Simulation summary

AlMe2Cl adsorbed on fluorinated monoclinic ZrO2(001), with 7.5 bridging F per nm² (0.93 intact molecules per nm²) was studied in ωB97M-V//r2SCAN+rVV10 (remark: not checked against measurements; counts from the monomer, though the vapour can be largely dimers), where its ΔE_ads (negative means binding) equals -2.09 eV.
Within r2SCAN+rVV10//rev-vdW-DF2, MoBr3(ads) on Si-terminated MoSi2(112), tetragonal phase (remark: the same calculation in rev-vdW-DF2 missed its lab check) is found to have a binding energy to the surface (negative if bound) of -5.07 eV and a formation energy w.r.t. Mo(s) + HBr(g) + H2(g) of -4.63 eV.
Within optB88-vdW//rev-vdW-DF2, MoOF2 adsorbed on Mo(321) (remark: the same calculation in rev-vdW-DF2 missed its lab check; some starts fell apart, so it may be short-lived) is found to have a binding energy to the surface (negative if bound) of -5.44 eV and an energy of formation from Mo(s), HF(g), H2O(g) and H2(g) of -4.36 eV.
Within r2SCAN+rVV10, SiCl4/c-TaN(100), clean surface, distorted (0.65 intact molecules per nm²) (remark: this method missed its lab check; partly dissociated, with a bond stretched by over 18%; the thin slab distorts; the surface is metastable, as it has a lower form; at best metastable, as a reacted form is lower in r2SCAN+rVV10) is found to have a ΔE_ads (negative means binding) of -2.99 eV.
Within HSE06-D3//r2SCAN+rVV10, Hf(OiPr)4 adsorbed on hydroxylated α-Al2O3(0001), with 15.3 bridging OH per nm² (coverage 0.73 per nm², intact) (remark: not checked against measurements; counts from the monomer, though the vapour can be largely dimers) is found to have a ΔE_ads (negative means binding) of -2.31 eV.
thiophene adsorbed on bare β-Mo2N(001) (0.69 intact molecules per nm²) was studied in rev-vdW-DF2 (remark: the same calculation in r2SCAN+rVV10 missed its lab check; the surface is metastable, as it has a lower form), where its ΔE_ads (negative means binding) equals -2.62 eV.
Within RPA@PBEsol//r2SCAN+rVV10, SiCl4 adsorbed on hydroxylated wurtzite ZnO(0001), with 5.6 bridging OH per nm² (coverage 0.92 per nm², intact) (remark: not checked against measurements; the slab has an unscreened polarization field; at best metastable, as a reacted form is lower in r2SCAN+rVV10; a bond of the surface opens) is found to have a ΔE_ads (negative means binding) of -1.49 eV.
the H2O2 adsorption complex on an isolated two-dimensional MoS2 single layer (0.72 intact molecules per nm²) was studied in RPBE-D3//r2SCAN+rVV10 (remark: not checked against measurements), where its ΔE_ads (negative means binding) equals -0.20 eV.
CO adsorbed on the Ir (211) facet was studied in RPBE//rev-vdW-DF2 (remark: the same calculation in rev-vdW-DF2 missed its lab check), where its binding energy to the surface (negative if bound) equals -2.14 eV and its ΔEf (vs. CH4(g), H2O(g), H2(g)) equals 0.58 eV.
Within rev-vdW-DF2//r2SCAN+rVV10, Cr(CO)6 on am-HfO2 with a surface OH concentration of 6.7×10¹⁴ cm⁻² (0.84 intact molecules per nm²) (remark: not checked against measurements; one small patch, and a learned potential made the glass) is found to have a ΔE_ads (negative means binding) of -0.57 eV.
SiBr3CH3 adsorbed on Si-terminated C49-TiSi2(021) (axes a < c < b) was studied in RPBE//rev-vdW-DF2 (remark: the same calculation in rev-vdW-DF2 missed its lab check), where its binding energy to the surface (negative if bound) equals 0.20 eV and its reaction energy of formation from gaseous CH4, SiH4, HBr and H2 equals -1.66 eV.
Within RPBE-D3//r2SCAN+rVV10, hexafluoroacetylacetone (enol) adsorbed on bare AlN(10-10) (1.08 intact molecules per nm²) (remark: not checked against measurements; at best metastable, as a reacted form is lower in r2SCAN+rVV10) is found to have a ΔE_ads (negative means binding) of -2.64 eV.
AlMe2(OiPr) adsorbed on α-cristobalite SiO2(101) with 4.9 single silanols per nm² (0.61 intact molecules per nm²) was studied in ωB97M-V//r2SCAN+rVV10 (remark: the same calculation in r2SCAN+rVV10 missed its lab check; counts from the monomer, though the vapour can be largely dimers), where its ΔE_ads (negative means binding) equals -1.61 eV.
HCN* on Si-terminated NbSi2(10-12) was studied in r2SCAN+rVV10//rev-vdW-DF2 (remark: the same calculation in rev-vdW-DF2 missed its lab check), where its binding energy to the surface (negative if bound) equals -2.31 eV and its ΔEf (vs. CH4(g), NH3(g), H2(g)) equals 1.28 eV.
HCl adsorbed on fluorinated bixbyite Y2O3(111) with 3.1 bridging F per nm² (0.52 intact molecules per nm²) was studied in rev-vdW-DF2//r2SCAN+rVV10 (remark: not checked against measurements; at best metastable, as a reacted form is lower in r2SCAN+rVV10), where its ΔE_ads (negative means binding) equals -0.35 eV.
Si2H6 on the bare MgO(100) surface (0.71 intact molecules per nm²) was studied in ωB97M-V//r2SCAN+rVV10 (remark: not checked against measurements), where its ΔE_ads (negative means binding) equals -0.56 eV.
CHCOH adsorbed on the Ni (111) facet was studied in optB88-vdW//rev-vdW-DF2 (remark: the same calculation in rev-vdW-DF2 missed its lab check), where its binding energy to the surface (negative if bound) equals -3.14 eV and its ΔEf (vs. CH4(g), H2O(g), H2(g)) equals 2.30 eV.
Within rev-vdW-DF2, S* on clean NiAl(110) (θ = 1.08 nm⁻²) (remark: the same calculation in r2SCAN+rVV10 missed its lab check) is found to have a ΔE_ads (negative means binding) of -4.97 eV.
Within RPBE-D3//r2SCAN+rVV10, benzotriazole adsorbed on bare monoclinic WO3(001) (0.92 intact molecules per nm²) is found to have a ΔE_ads (negative means binding) of -1.06 eV.
octafluorocyclobutane adsorbed on 4H-SiC(0001), with one H on each top Si atom (1.02 intact molecules per nm²) was studied in RPBE-D3//r2SCAN+rVV10 (remark: not checked against measurements), where its ΔE_ads (negative means binding) equals -0.20 eV.
Within r2SCAN+rVV10//rev-vdW-DF2, Al(CH3)2Cl adsorbed on Al-terminated θ-CuAl2(001) precovered with 2.2 acac per nm² (1.83 nm² cell, acac: acetylacetonate) (remark: the same calculation in rev-vdW-DF2 missed its lab check on clean surfaces; the surface itself rearranges; the layer has a lower arrangement that the search missed) is found to have a binding energy to the surface (negative if bound) of -1.57 eV.
H2O adsorbed on Cu(111) was studied in RPBE//rev-vdW-DF2 (remark: the same calculation in rev-vdW-DF2 missed its lab check), where its binding energy to the surface (negative if bound) equals 0.04 eV.
Within RPBE-D3//r2SCAN+rVV10, WF6 adsorbate on a bare β-Ga2O3(010) slab (0.73 intact molecules per nm²) (remark: not checked against measurements; the surface is metastable, as it has a lower form; at best metastable, as a reacted form is lower in r2SCAN+rVV10; a bond of the surface opens) is found to have a ΔE_ads (negative means binding) of -1.50 eV.
atomic H adsorbed on GaN(10-10), with one F on each top Ga and one H on each top N (coverage 1.01 per nm²) was studied in rev-vdW-DF2//r2SCAN+rVV10 (remark: not checked against measurements; a self-trapped state could be lower; the gap nearly closes, so it's sensitive to the cell and method), where its ΔE_ads (negative means binding) equals -0.91 eV and its adsorption energy referenced to half a gas-phase H2 molecule equals 1.52 eV.
H2S on am-InGaZnO4 with a surface OH concentration of 6.9×10¹⁴ cm⁻² (0.86 intact molecules per nm²) was studied in RPBE-D3//r2SCAN+rVV10 (remark: not checked against measurements; one small patch, and a learned potential made the glass; the surface is metastable, as it has a lower form; at best metastable, as a reacted form is lower in r2SCAN+rVV10), where its ΔE_ads (negative means binding) equals -0.48 eV.
HCl adsorbed on Ge(100)-(2×1), with one Cl on each dimer atom (coverage 0.78 per nm², intact) was studied in HSE06-D3//r2SCAN+rVV10 (remark: not checked against measurements), where its ΔE_ads (negative means binding) equals -0.16 eV.
SiMe3Cl adsorbed on amorphous Si3N4 with 4.3 NH2 and 4.3 NH per nm² (coverage 0.86 per nm², intact) was studied in HSE06-D3//r2SCAN+rVV10 (remark: not checked against measurements; one small patch, and a learned potential made the glass; the surface is metastable, as it has a lower form), where its ΔE_ads (negative means binding) equals -0.63 eV.
AlMe2Cl adsorbed on Si(100)-(2×1), with one F on each dimer atom (coverage 0.85 per nm², intact) was studied in CCSD(T)-corrected RPA+rSE//r2SCAN+rVV10 (remark: not checked against measurements; counts from the monomer, though the vapour can be largely dimers; at best metastable, as a reacted form is lower in r2SCAN+rVV10), where its ΔE_ads (negative means binding) equals -0.87 eV.
Ru(tmm)(CO)3 adsorbed on Ru(10-15) (tmm: trimethylenemethane) was studied in RPBE//rev-vdW-DF2 (remark: the same calculation in rev-vdW-DF2 missed its lab check), where its binding energy to the surface (negative if bound) equals -2.24 eV and its energy of formation from Ru(s), CH4(g), H2O(g) and H2(g) equals 8.57 eV.
Al(CH3)BrCl* on Al-terminated Al3Ta(110) was studied in RPBE//rev-vdW-DF2 (remark: the same calculation in rev-vdW-DF2 missed its lab check), where its binding energy to the surface (negative if bound) equals -1.17 eV and its energy of formation from Al(s), HBr(g), CH4(g), HCl(g) and H2(g) equals -2.59 eV.
Al(C2H5)Br2 adsorbed on Al-terminated Al3Ti(110) was studied in rev-vdW-DF2 (remark: this method missed its lab check; some starts fell apart, so it may be short-lived), where its binding energy to the surface (negative if bound) equals -1.93 eV and its energy of formation from Al(s), HBr(g), CH4(g) and H2(g) equals -2.67 eV.
GaMe3 adsorbed on Si0.5Ge0.5(100), with OH on each dimer's Si and H on its Ge, on alternate sides of the row (0.82 intact molecules per nm²) was studied in RPBE-D3//r2SCAN+rVV10 (remark: not checked against measurements; one random arrangement of the alloy), where its ΔE_ads (negative means binding) equals -0.80 eV.